r²SCAN gives ZnAg₄Tm (space group Cmc2₁) a V/N of 18.3 A^3/atom.